First-principles data

* orthorhombic PdNiGeSi (space group No. 26): PET-OMat-S (machine-learned potential) energy of formation -0.4 eV per atom
* YTe3 (space group Cmcm): PET-OMat-S (machine-learned potential) (remark: doubtful: it includes the strain energy of another functional's geometry) energy of formation -0.9 eV per atom
* monoclinic PbMnCl2I2 (space group No. 10): MACE-MPA-0+D3(BJ) (machine-learned potential) energy of formation -1.1 eV per atom
* monoclinic In3P2As (space group No. 6): PET-OMat-S (machine-learned potential) energy of formation -0.2 eV per atom